1. hydroxylated (101) surface of α-cristobalite SiO₂, 4.9 OH nm⁻², all single silanols, reaction O-Sn(NMe2)3* + H → O-Sn(NMe2)2* + HNMe2 (ligand's removal by a hydrogen atom; following O-H* + Sn(NMe2)4 → O-Sn(NMe2)3* + HNMe2; the grafted Sn is bonded to one O of the surface), 1.63 nm² cell: HSE06-D3(BJ)//r2SCAN+rVV10 (remark: not checked against measurements; the surface has already gained unpaired spins) reactant adsorption energy (negative if bound) -0.83 eV